1. gaseous CuF2⁻, singlet, anion of: copper difluoride: ωB97X-D3(BJ) copper–fluorine distance (centre to ligand) 1.820 angstrom, angle F-Cu-F 180 deg